NiZn13 (space group C2/m) by MACE-MPA-0 (machine-learned potential) (remark: without LO-TO splitting) -> highest Γ-point phonon frequency 206 1/cm
Ta3Ir4Co (space group P4/mmm) by MACE-MPA-0 (machine-learned potential) (remark: without LO-TO splitting) -> highest Γ-point phonon frequency 223 1/cm
Ge2Ir2U (space group I4/mmm), +1% biaxial strain parallel to (001) by CHGNet 0.3.0 (machine-learned potential) (remark: not the ground state; without LO-TO splitting) -> highest Γ-point phonon frequency 248 1/cm
Ca2Co3P (space group R-3m) by PET-OMat-S (machine-learned potential) (remark: without LO-TO splitting) -> highest Γ-point phonon frequency 260 1/cm
C8H18N2Te4 (space group C2/m) by r2SCAN+D3(BJ) (remark: without LO-TO splitting) -> highest Γ-point phonon frequency 3107 1/cm
In3AlO6 (space group Cmc21) by MACE-MPA-0 (machine-learned potential) (remark: without LO-TO splitting) -> highest Γ-point phonon frequency 736 1/cm
Ce4Pt3GeIn2 (space group Amm2) by PET-OMat-S (machine-learned potential) (remark: without LO-TO splitting) -> highest Γ-point phonon frequency 180 1/cm
ScPt5As (space group P4/mmm) by DFT (PBEsol) (remark: without LO-TO splitting) -> highest Γ-point phonon frequency 272 1/cm
plutonium monosilicide (PuSi) (space group F-43m) by HSE06 hybrid DFT (remark: not the ground state; without LO-TO splitting) -> highest Γ-point phonon frequency 248 1/cm
Mg4Cu2S5O (space group C2/m) by SevenNet-0 (machine-learned potential) (remark: without LO-TO splitting) -> highest Γ-point phonon frequency 346 1/cm
As2CuGa3Se2 (space group P-4m2) by DFT (PBEsol) (remark: without LO-TO splitting) -> highest Γ-point phonon frequency 270 1/cm
C20H12F2N4O4 (space group Cc) by SevenNet-l3i5+D3(BJ) (machine-learned potential) (remark: without LO-TO splitting) -> highest Γ-point phonon frequency 3204 1/cm
Mo4Ta2Ti (space group C2/m) by PET-OMAD-S (machine-learned potential) (remark: without LO-TO splitting) -> highest Γ-point phonon frequency 255 1/cm
BaBi2CdZn (space group Cmc21) by MACE-MPA-0 (machine-learned potential) (remark: without LO-TO splitting) -> highest Γ-point phonon frequency 123 1/cm
C10H9NO2 (space group P21), at 4 GPa by PET-OMAD-S+D3(BJ) (machine-learned potential) (remark: without LO-TO splitting) -> highest Γ-point phonon frequency 3147 1/cm
FeSc4Zn3 (space group P4/mmm) by r2SCAN meta-GGA (remark: without LO-TO splitting) -> highest Γ-point phonon frequency 300 1/cm
HfInV2 (space group P4/mmm) by PET-OMat-S (machine-learned potential) (remark: not the ground state; without LO-TO splitting) -> highest Γ-point phonon frequency 279 1/cm
Al3BSb7Sc3 (space group R3m) by SevenNet-l3i5 (machine-learned potential) (remark: without LO-TO splitting) -> highest Γ-point phonon frequency 443 1/cm
AsCo3 (space group Pm-3n) by SevenNet-0 (machine-learned potential) (remark: without LO-TO splitting) -> highest Γ-point phonon frequency 303 1/cm
Al3As2BP2 (space group Pm) by DFT (PBEsol) (remark: without LO-TO splitting) -> highest Γ-point phonon frequency 650 1/cm
In2BNAs2 (space group Imm2) by SevenNet-l3i5 (machine-learned potential) (remark: without LO-TO splitting) -> highest Γ-point phonon frequency 835 1/cm
Ga2O5Si (space group Pnma) by MACE-MPA-0 (machine-learned potential) (remark: without LO-TO splitting) -> highest Γ-point phonon frequency 1075 1/cm
Ni7Pt (space group P-6m2) by EAM (force field) (remark: without LO-TO splitting) -> highest Γ-point phonon frequency 305 1/cm
Fe4GaIr2Si (space group P-4m2) by PET-OMat-S (machine-learned potential) (remark: without LO-TO splitting) -> highest Γ-point phonon frequency 299 1/cm
Sc3TaCo4 (space group P4/mmm) by MACE-MPA-0 (machine-learned potential) (remark: without LO-TO splitting) -> highest Γ-point phonon frequency 259 1/cm
Hf7Ta (space group I4/mmm) by DFT (PBEsol) (remark: without LO-TO splitting) -> highest Γ-point phonon frequency 138 1/cm
C4H12Cl2CoN20 (space group P4nc), at 4 GPa by PET-OMat-S (machine-learned potential) (remark: without LO-TO splitting) -> highest Γ-point phonon frequency 3496 1/cm
4H-Ge (space group P63/mmc), +4.5% shear strain between [0001] and [11-20] by r2SCAN meta-GGA (remark: without LO-TO splitting) -> highest Γ-point phonon frequency 298 1/cm [measured: unstrained Ge (diamond, Fd-3m): highest zone-centre phonon = 300.7 cm⁻¹ (single crystal, 298 K, Raman scattering)]
Ga4Al3Sb4As3 (space group Imm2) by PET-OMat-S (machine-learned potential) (remark: without LO-TO splitting) -> highest Γ-point phonon frequency 345 1/cm
Au2In3Sn2 (space group I4mm) by SevenNet-0 (machine-learned potential) (remark: without LO-TO splitting) -> highest Γ-point phonon frequency 103 1/cm
C2CuV5 (space group Immm) by DFT (PBEsol) (remark: without LO-TO splitting) -> highest Γ-point phonon frequency 673 1/cm
CaGe2MgP4 (space group I-4) by PET-MAD-S 1.6+D3(BJ) (machine-learned potential) (remark: without LO-TO splitting) -> highest Γ-point phonon frequency 407 1/cm